At the PET-MAD-S 1.6 (machine-learned potential) level, WAlC<sub>2</sub> (space group P3m1) shows a C<sub>44</sub> of 87.56 GPa, a Poisson's ratio (Hill) of 0.370, a polycrystalline longitudinal sound velocity of 5.304 km/s, a v<sub>t</sub> (polycrystal) of 2.411 km/s and a Debye temperature from elastic constants of 348.3 K. According to DFT-PBEsol, rock-salt CsH (space group Fm-3m) has a C<sub>44</sub> of 5.41 GPa, a Poisson's ratio (Hill) of 0.205, a polycrystalline longitudinal sound velocity of 2.366 km/s, a v<sub>t</sub> (polycrystal) of 1.442 km/s and a Debye temperature from elastic constants of 151.5 K. At the PET-OMAD-S (machine-learned potential) level, Au<sub>2</sub>CuIn (space group P3m1) shows a C<sub>44</sub> of 33.67 GPa, a Poisson's ratio (Hill) of 0.412, a polycrystalline longitudinal sound velocity of 3.251 km/s, a v<sub>t</sub> (polycrystal) of 1.256 km/s and a Debye temperature from elastic constants of 165.1 K. According to DFT-PBEsol, cubic CdF<sub>2</sub> (at 10 GPa) has a C<sub>44</sub> of 28.95 GPa, a Poisson's ratio (Hill) of 0.388, a polycrystalline longitudinal sound velocity of 5.502 km/s, a v<sub>t</sub> (polycrystal) of 2.356 km/s and a Debye temperature from elastic constants of 344.9 K. As measured, CdF2 (fluorite, Fm-3m) at ambient pressure has a C44 of 21.75 GPa (single crystal, 300 K, ultrasonic), a Poisson's ratio of 0.36 (295 K, Hill average of single-crystal constants, ultrasonic pulse), a longitudinal speed of sound of 4.838 km/s (295 K, Hill average of single-crystal constants, ultrasonic pulse), a transverse speed of sound of 2.274 km/s (295 K, Hill average of single-crystal constants, ultrasonic pulse) and a Debye temperature of 337 K (from elastic constants).